crystal	space group	functional	result
CaMg2Cu9	P63/mmc	r²SCAN	reflectance (450 nm) 62 %; reflectance (550 nm) 69 %; reflectance (633 nm) 77 %; reflectance (650 nm) 79 %
CaZrCl₆	C2/m	r2SCAN+rVV10	hole mass (at 8° from [10−1]) 2.2 m_e; hole mass (at 7° from [101]) 5.2 m_e; hole mass (along b) 9.1 m_e
Li2PdF6	P42/mnm	r²SCAN	electron density of states mass 17 m_e; effective density of conduction states at 300 K 1.7e+21 per cm³; distance to the next conduction band 0.00 eV; hole mass 7.5 m_e; hole density of states mass 13 m_e; effective density of valence states at 300 K 1.2e+21 per cm³
CsHgInBr4	C2/m	r2SCAN+rVV10	formation energy -1.1 eV/atom
Sc6Cu2Ga	Immm	r²SCAN	nearest neighbours (Cu–Cu) 2.37 Å; nearest neighbours (Sc–Cu) 2.59 Å; nearest neighbours (Sc–Ga) 2.83 Å
NaUIBr4	C2/m	r2SCAN+U	net magnetic moment 0.0 μB/atom
Ti₃Pd₄Al	Pmma	r²SCAN	states at the Fermi level per eV per atom of its element (Ti 3d) 1.33; states at the Fermi level per eV per atom of its element (Pd 4d) 0.27; states at the Fermi level per eV per atom of its element (Al 3p) 0.32
Y₆RuBi₂	P6̄2m	r2SCAN+rVV10	plasma frequency 1.80 eV; rms Fermi velocity 2.42 ×10⁵ m/s; resistivity times mean free path 40.8 ×10⁻¹⁶ Ω m²; lowest plasma frequency 1.52 eV; highest plasma frequency 2.25 eV; resistivity times mean free path along best axis 27.8 ×10⁻¹⁶ Ω m²
NaAgPbCl₄	Imma	r2SCAN+SOC	valence spin splitting 0.00 meV; valence spin splitting coefficient α 0.00 eV Å; conduction spin splitting 0.00 meV; conduction spin splitting coefficient α 0.00 eV Å
BiMgF₅	C2/c	r²SCAN	hole mass (at 12° from c) 2.5 m_e; hole mass (along b) 3.7 m_e; hole mass (at 12° from the normal to the bc plane) 20 m_e
C13H10N2O4	Pc	r2SCAN+rVV10	energy above hull 314 meV/atom; cohesive energy 5.17 eV/atom; density 1.59 g/cm³
Y₆NiTe₂	P6̄2m	r2SCAN+rVV10	elastic constant (C11) 105 GPa; elastic constant (C12) 45.9 GPa; elastic constant (C13) 39.7 GPa; elastic constant (C33) 110 GPa; elastic constant (C44) 49.6 GPa